DFT results

[r2SCAN] titanium(IV) oxide (TiO2) (space group Pbcn): bulk modulus B0 = 224 GPa [observed: TiO2 (rutile, P42/mnm): bulk modulus 215.5 GPa (adiabatic, ultrasonic)]
[r2SCAN] IrRh4Sr2B4 (space group Fmmm): bulk modulus B0 = 175 GPa
[r2SCAN] Au12Ba (space group Fm-3c): bulk modulus B0 = 112 GPa
[r2SCAN+D4] LiAgSe (space group R-3m): bulk modulus B0 = 49 GPa
[r2SCAN] Al2GaNi2 (space group P3m1): bulk modulus B0 = 146 GPa
[r2SCAN+rVV10] MgSi4C4 (space group P-3m1): bulk modulus B0 = 191 GPa
[r2SCAN] Al5Co2 (space group P6_3/mmc): bulk modulus B0 = 139 GPa
[r2SCAN] IrCa3O6 (space group R-3): bulk modulus B0 = 115 GPa
[r2SCAN+rVV10] Cs2SbAs (space group P2_12_12_1): bulk modulus B0 = 13 GPa
[r2SCAN] VLa2LiO6 (space group C2): bulk modulus B0 = 106 GPa
[r2SCAN+rVV10] Ga8Sn3Te17 (space group Pm): bulk modulus B0 = 20 GPa
[r2SCAN] potassium hydride (KH) (space group P6_3/mmc): bulk modulus B0 = 14 GPa [observed: KH (6-coordinated): bulk modulus 15.6 GPa]
[PBEsol] Mg12Sc2N3 (space group P-3m1): bulk modulus B0 = 56 GPa
[r2SCAN] Sm3O7P (space group P2_1/c): bulk modulus B0 = 86 GPa
[r2SCAN] Al3Zn5Ag3 (space group P3m1): bulk modulus B0 = 99 GPa
[r2SCAN] Ga2Dy (space group P6/mmm): bulk modulus B0 = 84 GPa